Computed values

1. CuHfRhZn in I-4m2: r²SCAN L* value 77, redness (a*) 1, yellowness (b*) 6, C* (CIELAB color) 6